Compound, Symmetry, System, Functional, ω at 50% κ_ph accumulation [cm-1], ω at 90% κ_ph accumulation [cm-1]
monoclinic SrLaNiRuO₆, "Pc, No. 7", at 300 K, r2SCAN+U, 51, 171
tetragonal aluminum tantalate, "I4₁/a, No. 88", at 300 K, r2SCAN, 74, 315
triclinic Sr₂Cu(HSeO₃)₂(SeO₃)₂, "P1̄, No. 2", at 300 K, r2SCAN, 37, 146
orthorhombic Cs₅GeAs₃, "Pnma, No. 62", at 300 K, r2SCAN+rVV10, 18, 71
orthorhombic barium tetratitanate, "Pmmn, No. 59", at 300 K, r2SCAN, 141, 380
orthorhombic BeGeN₂, "Pna2₁, No. 33", at 600 K, r2SCAN, 116, 239
nevskite (bismuth monoselenide), -, at 300 K, r2SCAN+rVV10, 31, 94
MgAlO(PO4), P21/c, at 300 K, r2SCAN, 75, 205
trigonal ZrSn₂O₆, "P3̄1m, No. 162", at 600 K, r2SCAN, 85, 238
alpha-magnesium nitride, -, at 600 K, r2SCAN, 89, 215
monoclinic CsGdMo₂O₈, "P2/c, No. 13", at 600 K, r2SCAN, 83, 805
monoclinic CuIn₅S₈, "C2, No. 5", at 300 K, r2SCAN, 33, 62
Na3MoCl6, P-31c, at 300 K, r2SCAN+U+rVV10, 30, 116
trigonal ordered MgTe₀.₈Se₀.₂, "P3m1, No. 156", at 300 K, r2SCAN+rVV10, 38, 77
hexagonal Sr₃(BO₃)P, "P6₃/mmc, No. 194", at 600 K, r2SCAN, 52, 174
MnSn(PO4)2, P21/m, at 300 K, r2SCAN+U, 53, 133
Ca2CuCoN2, Pmmm, at 600 K, r2SCAN, 130, 299
skutterudite Sn₃Ir₂Se₃, -, at 300 K, r2SCAN, 34, 67
monoclinic Mn₂TiS₄, "C2/m, No. 12", at 300 K, r2SCAN, 61, 183
tetragonal CuCoFeF₆, "P4₂nm, No. 102", at 300 K, r2SCAN+U, 77, 200
L1₁-ordered PtCu, -, at 300 K, r2SCAN, 75, 141
monoclinic Cu₂ScO₄, "C2/c, No. 15", at 600 K, r2SCAN, 95, 224
orthorhombic Mg₂CdS₃, "Fdd2, No. 43", at 300 K, r2SCAN, 32, 123
L10 manganese aluminum, -, at 600 K, r2SCAN, 149, 268
orthorhombic Ca₃GaN₃, "Cmcm, No. 63", at 600 K, r2SCAN, 70, 273
monoclinic ordered AgBSe₀.₅S₁.₅, "C2, No. 5", at 300 K, r2SCAN, 47, 296
tetragonal spinel iron chromite, -, at 300 K, r2SCAN+U, 73, 255
triclinic MgCoGe₂O₆, "P1̄, No. 2", at 300 K, r2SCAN+U, 71, 179
Co7O2(AsO6)(AsO4), Imma, at 300 K, r2SCAN+U, 63, 115
triclinic ZnInGaSe₃S, "P1, No. 1", at 300 K, r2SCAN+rVV10, 37, 64
LaNiO2(O2), P-1, at 600 K, r2SCAN+U, 71, 269
YBiO4, P21/c, at 600 K, r2SCAN, 52, 260